{"formula": "Co2SnSi", "sg": "Imm2", "case": "-2% biaxial strain in the (100) plane", "xc": "PBE", "D(E) averaged from about 0.4 eV below to about 0.4 eV above E_F [states/eV per atom]": 0.637, "E_strained − E_unstrained [meV/atom]": 11.44, "mean biaxial stress (tension positive) [GPa]": -6.260}
{"formula": "Mg2ZnO3", "sg": "Pmmm", "case": "at 1.5 GPa", "xc": "HSE06@PBE", "calculated band gap E_g [eV]": 4.37}